Simulation summary

RuIr (Pmma) was studied in r2SCAN meta-GGA, where its V_zz at the Ru nucleus equals 0.22 ×10²¹ V/m², its asymmetry parameter of the electric field gradient at Ru equals 0.97, its Ru quadrupolar coupling magnitude equals 2.41 MHz, its highest-frequency Ru NQR line equals 0.640 MHz, its V_zz at the Ir nucleus equals 0.54 ×10²¹ V/m² and its asymmetry parameter of the electric field gradient at Ir equals 0.38.
Within r2SCAN meta-GGA, the silver bismuth iridium oxide AgBi2IrO8 (Cmmm) is found to have a V_zz at the Ag nucleus of 7.20 ×10²¹ V/m² and an asymmetry parameter of the electric field gradient at Bi of 0.09.
Within r2SCAN meta-GGA, the Hf-Ni-Au-Al compound Hf3NiAu2Al3 (P-62m) is found to have a V_zz at the Au nucleus of -18.5 ×10²¹ V/m², an asymmetry parameter of the electric field gradient at Au of 0.00, an Au quadrupolar coupling magnitude of 244 MHz and a highest-frequency Au NQR line of 122 MHz.
Within r2SCAN meta-GGA, Y2Pt6B (P-3m1) is found to have a V_zz at the Pt nucleus of -16.7 ×10²¹ V/m² and an asymmetry parameter of the electric field gradient at Pt of 0.98.
the Pt-Bi compound Pt2Bi3 (R-3c) was studied in r2SCAN+rVV10, where its V_zz at the Pt nucleus equals 0.74 ×10²¹ V/m² and its asymmetry parameter of the electric field gradient at Pt equals 0.00.
the Pd-Ag-Au compound Pd2AgAu (R3m) was studied in r2SCAN meta-GGA, where its V_zz at the Au nucleus equals 4.95 ×10²¹ V/m², its asymmetry parameter of the electric field gradient at Au equals 0.00, its Au quadrupolar coupling magnitude equals 65.5 MHz and its highest-frequency Au NQR line equals 32.7 MHz.
Within r2SCAN meta-GGA, the Pd-Pt-Bi compound Pd6PtBi2 (C2/m) is found to have a V_zz at the Pt nucleus of -12.0 ×10²¹ V/m² and an asymmetry parameter of the electric field gradient at Pt of 0.01.
the Ni-Pt compound Ni2Pt (I41/amd) was studied in r2SCAN meta-GGA, where its V_zz at the Pt nucleus equals 4.48 ×10²¹ V/m² and its asymmetry parameter of the electric field gradient at Pt equals 0.17.
Y3Mg3PtSi2 (P-62m) was studied in r2SCAN meta-GGA, where its V_zz at the Pt nucleus equals 15.2 ×10²¹ V/m² and its asymmetry parameter of the electric field gradient at Pt equals 0.00.
the barium iridium germanide BaIrGe (P213) was studied in r2SCAN meta-GGA, where its V_zz at the Ir nucleus equals 25.9 ×10²¹ V/m² and its asymmetry parameter of the electric field gradient at Ir equals 0.00.
Within r2SCAN meta-GGA, the Zr-Fe-Pt compound Zr4FePt (I422) is found to have a V_zz at the Pt nucleus of -9.53 ×10²¹ V/m² and an asymmetry parameter of the electric field gradient at Pt of 0.00.
the La-Hf-Nb-Ir compound LaHfNbIr2 (I-4m2) was studied in r2SCAN meta-GGA, where its V_zz at the Ir nucleus equals -23.4 ×10²¹ V/m², its asymmetry parameter of the electric field gradient at Ir equals 0.24, its Ir quadrupolar coupling magnitude equals 462 MHz and its highest-frequency Ir NQR line equals 233 MHz.
CsOsO3N (Pnma) was studied in r2SCAN meta-GGA, where its V_zz at the Os nucleus equals 6.93 ×10²¹ V/m² and its asymmetry parameter of the electric field gradient at Os equals 0.38.
the yttrium gold silicide Y2AuSi3 (Fmmm) was studied in r2SCAN meta-GGA, where its V_zz at the Au nucleus equals 5.02 ×10²¹ V/m², its asymmetry parameter of the electric field gradient at Au equals 0.13, its Au quadrupolar coupling magnitude equals 66.4 MHz and its highest-frequency Au NQR line equals 33.3 MHz.
the barium platinum germanide Ba2Pt2Ge (C2/c) was studied in r2SCAN meta-GGA, where its V_zz at the Pt nucleus equals 39.4 ×10²¹ V/m² and its asymmetry parameter of the electric field gradient at Pt equals 0.28.
the erbium osmium germanide Er3Os4Ge13 (Pm-3n) was studied in r2SCAN meta-GGA, where its V_zz at the Os nucleus equals 2.83 ×10²¹ V/m², its asymmetry parameter of the electric field gradient at Os equals 0.00, its Os quadrupolar coupling magnitude equals 58.9 MHz and its highest-frequency Os NQR line equals 29.5 MHz.